With r²SCAN, we obtain for a neutral Ti-on-W antisite (next to 2 Ti and 6 W) in Ti3W5 (C2/m) (24-atom cell, Ti-rich) a defect formation energy of 0.12 eV. With PET-OMat-S (machine-learned potential), we obtain for a neutral Al vacancy (site 4 of 6) in RuCoCu2Al6 (No. 156) (40-atom cell, chemical potentials of the pure elements) a defect formation energy of 2.67 eV. Calculations on a neutral Zr vacancy in ordered Hf1.5Zr0.5N (No. 12) (36-atom cell, chemical potentials of the pure elements) with GGA-PBEsol yield a defect formation energy of 3.95 eV. Calculations on a neutral Mn-on-Cr antisite in MnCr2TeO8 (No. 65) (24-atom cell, chemical potentials of the pure elements) with HSE (remark: not the ground state; doubtful: it includes the strain energy of another functional's geometry) yield a defect formation energy of 1.36 eV. Calculations on a neutral Ga vacancy (11-fold site) in Pt6Ga8Si (No. 148) (30-atom cell, chemical potentials of the pure elements) with r²SCAN+SOC (remark: doubtful: it includes the strain energy of another functional's geometry) yield a defect formation energy of 0.85 eV. Calculations on a neutral Cu-on-Pt antisite (next to 8 Al, 1 Cu and 2 Pt) in Pt4Cu2Al9 (No. 2) (30-atom cell, chemical potentials of the pure elements) with HSE (remark: doubtful: it includes the strain energy of another functional's geometry) yield a defect formation energy of 2.41 eV. With r²SCAN+D3(BJ), we obtain for a neutral Mg vacancy (site 3 of 3) in Mg5VO6 (C2/m) (36-atom cell, from the pure elements) a defect formation energy of 2.39 eV. Calculations on a neutral Nb vacancy in ordered Ta0.5Nb0.5Ru3 (No. 139) (32-atom cell, chemical potentials of the pure elements) with SevenNet-0 (machine-learned potential) yield a defect formation energy of 3.35 eV. Calculations on a neutral Mo-on-W antisite (next to 5 S and 1 Te) in WMoS3Te (Pm) (24-atom cell, from the pure elements) with r²SCAN (remark: doubtful: it includes the strain energy of another functional's geometry) yield a defect formation energy of -0.33 eV. With r²SCAN+rVV10, we obtain for a neutral C vacancy (site 2 of 3) in Si5C3 (No. 156) (Si-rich environment, 32 atoms per supercell) (remark: doubtful: it includes the strain energy of another functional's geometry) a defect formation energy of -0.93 eV. With r²SCAN+SOC, we obtain for a neutral Cu vacancy (site 4 of 4) in SrCu3 (No. 12) (Sr-rich environment, 36 atoms per supercell) (remark: doubtful: it includes the strain energy of another functional's geometry) a defect formation energy of 0.81 eV. With PET-OMAD-S (machine-learned potential), we obtain for a neutral C interstitial in NbIr7 (Fm-3m) (32-atom cell, Ir-rich) a defect formation energy of 2.38 eV. With HSE, we obtain for a neutral Si vacancy in Sr2SiS4 (No. 40) (28-atom cell, chemical potentials of the pure elements) a defect formation energy of 4.92 eV. Calculations on a neutral Sr-on-Pb antisite in SrPb2O2Cl2 (No. 12) (28-atom cell, chemical potentials of the pure elements) with PET-OMAD-S (machine-learned potential) (remark: doubtful: it includes the strain energy of another functional's geometry) yield a defect formation energy of -3.64 eV. With BLYP+D3, we obtain for a neutral In interstitial in In3Ga4AlSb8 (Pm) (32-atom cell, from the pure elements) (remark: doubtful: it includes the strain energy of another functional's geometry) a defect formation energy of 2.64 eV. With GGA-PBEsol, we obtain for a neutral Co-on-S antisite in beta-CoSO4 (48-atom cell, chemical potentials of the pure elements) (remark: not the ground state; doubtful) a defect formation energy of 2.16 eV. Calculations on a neutral P-on-Se antisite in CuGePSe (No. 160) (28-atom cell, chemical potentials of the pure elements) with HSE (remark: doubtful: it includes the strain energy of another functional's geometry) yield a defect formation energy of 1.12 eV. Calculations on a neutral Se interstitial in Ca8N4Se (No. 119) (26-atom cell, chemical potentials of the pure elements) with PET-MAD-S 1.6 (machine-learned potential) yield a defect formation energy of -4.06 eV. With GGA-PBEsol, we obtain for a neutral Hf vacancy (site 2 of 3) in Hf6C5 (No. 166) (C-rich environment, 33 atoms per supercell) a defect formation energy of 2.71 eV. Calculations on a neutral Pd-on-Fe antisite in a sheet of FePd2O6 (36-atom cell, from the pure elements) with r²SCAN (remark: doubtful: the cells may differ in a second way, such as a distortion that only some of them made, so their differences needn't come from the stated change) yield a defect formation energy of 1.79 eV. Calculations on a neutral C vacancy in Ti5Al2CN2 (R-3m) (40-atom cell, from the pure elements) with PET-OMat-S (machine-learned potential) yield a defect formation energy of 2.88 eV. Calculations on a neutral Al-on-Zn antisite in Ba4ZnAl (No. 123) (24-atom cell, chemical potentials of the pure elements) with r²SCAN+rVV10+SOC yield a defect formation energy of 0.02 eV. Calculations on a neutral Ga vacancy (next to 2 As and 2 N) in Ga2NAs (No. 8) (32-atom cell, chemical potentials of the pure elements) with GGA-PBEsol yield a defect formation energy of 0.89 eV. With r²SCAN+SOC, we obtain for a neutral La vacancy in LaYOs4 (No. 216) (48-atom cell, chemical potentials of the pure elements) (remark: doubtful: it includes the strain energy of another functional's geometry) a defect formation energy of 3.29 eV.